{"formula": "MgCu2SiS4", "sg": "I-42m, No. 121", "xc": "PET-OMAD-S (machine-learned potential)", "bulk modulus [GPa]": 81}
{"formula": "SrCa2F6", "sg": "P-31m", "case": "+1.6% biaxial strain in the (0001) plane, other dimensions held", "xc": "r2SCAN", "computed band gap [eV]": 7.27}
{"formula": "AlInN2", "sg": "Pmc2_1, No. 26", "xc": "r2SCAN", "computed band gap [eV]": 1.80, "measured": "Al0.5In0.5N (alloy, wurtzite, P63mc): optical gap = 2.56 eV (film, sputtered on sapphire, degenerate n-type 10^20-10^21 cm-3, Burstein-Moss shifted)"}
{"formula": "Ca2IrNi", "sg": "R3m, No. 160", "xc": "r2SCAN+D3(BJ)", "volumetric mass density [g cm⁻³]": 5.256, "average nearest-neighbour interatomic distance [Å]": 2.668, "a [Å]": 4.080, "unit cell dimension c [Å]": 21.76, "avg. NN distance at the Ca site (6 neighbors) [Å]": 2.983}
{"formula": "Be2CdSe2Te", "sg": "Cmc2_1, No. 36", "xc": "PBEsol", "remark": "without LO-TO splitting", "ω_max(Γ) [1/cm]": 508}
{"formula": "MnPd5", "sg": "Cmmm, No. 65", "xc": "HSE03", "computed band gap [eV]": 0.00}
{"formula": "In7NP6", "sg": "I-4m2, No. 119", "xc": "r2SCAN", "computed direct gap Eg,dir [eV]": 0.572}
{"formula": "TiCuZnGe", "sg": "Pmmm", "xc": "HSE06", "bulk modulus [GPa]": 125}
{"formula": "Ta5VC3", "sg": "P3m1, No. 156", "xc": "MACE-MPA-0 (machine-learned potential)", "E_form [eV/atom]": -0.61}
{"formula": "Zr2SnS5Se", "sg": "P3m1, No. 156", "xc": "r2SCAN+D3(BJ)", "cell volume per atom [Å³/atom]": 23.2}
{"formula": "Cs3KAu2P2", "sg": "Pm, No. 6", "xc": "PBEsol", "remark": "without LO-TO splitting", "ω_max(Γ) [1/cm]": 307}
{"formula": "BaBiAs", "sg": "P2_1/m, No. 11", "xc": "r2SCAN", "remark": "doubtful: the k-mesh, or the interpolation on it, may be too coarse", "average nearest-neighbour interatomic distance [Å]": 3.027, "a [Å]": 4.727, "length of lattice vector b [Å]": 4.403, "unit cell dimension c [Å]": 10.08}
{"formula": "SnGe", "sg": "R-3m, No. 166", "case": "at 1 GPa", "xc": "LDA", "cell volume per atom [Å³/atom]": 28.1}
{"formula": "Cu3Pt", "sg": "R-3m, No. 166", "xc": "PBEsol", "cell volume per atom [Å³/atom]": 12.6}
{"formula": "AlB2-type hafnium diboride", "case": "uniaxial strain ε = -1.5% along [11-20]", "xc": "HSE06", "lowest ω_opt(Γ) (< 0 if imaginary) [1/cm]": 452.8}
{"formula": "Mg3ZnO4", "sg": "P-43m", "case": "at 16 GPa", "xc": "HSE06", "computed band gap [eV]": 4.85}
{"formula": "Sb2SnSe5", "sg": "P1, No. 1", "case": "(001) in-plane biaxial strain of -0.8%", "xc": "r2SCAN+D3(BJ)", "lowest ω_opt(Γ) (< 0 if imaginary) [1/cm]": 36.94}
{"formula": "BaZrSe3 (barium zirconium selenide)", "sg": "Pm-3m, No. 221", "xc": "WC", "cell volume per atom [Å³/atom]": 28.1}
{"formula": "CaBiSbTiO6", "sg": "R3, No. 146", "xc": "PBEsol", "orientationally averaged electronic relative permittivity εr,∞": 6.511, "mean long-wavelength refractive index": 2.552}
{"formula": "NbNiCo4", "sg": "F-43m, No. 216", "xc": "r2SCAN", "net magnetization [μB/atom]": 1.04}
{"formula": "BeMg3Te3S", "sg": "Cm, No. 8", "xc": "r2SCAN", "harmonic mean of the directional hole effective masses [mₑ]": 0.498}
{"formula": "Ca2Au3Si", "sg": "Pmm2, No. 25", "xc": "PET-OMAD-S (machine-learned potential)", "bulk modulus [GPa]": 66}
{"formula": "InAl2PAs2", "sg": "Immm", "xc": "HSE06", "density of states within about 0.2 eV of the Fermi energy [states/eV per atom]": 0.306, "Hill shear modulus [GPa]": 46.29, "isotropic Young's modulus in the Voigt–Reuss–Hill (VRH) scheme [GPa]": 118.8, "ν (Hill average)": 0.283, "speed of sound (longitudinal, polycrystalline) [km/s]": 5.466, "polycrystalline shear wave velocity [km/s]": 3.006}
{"formula": "ScZnAlO4", "sg": "R3m, No. 160", "xc": "PET-OMat-S (machine-learned potential)", "Hill shear modulus [GPa]": 68.43, "isotropic Young's modulus in the Voigt–Reuss–Hill (VRH) scheme [GPa]": 181.1, "elastic stiffness coefficient c11 [GPa]": 267.2, "elastic stiffness coefficient c12 [GPa]": 122.2, "elastic stiffness coefficient c13 [GPa]": 119.0, "elastic stiffness coefficient c33 [GPa]": 282.3}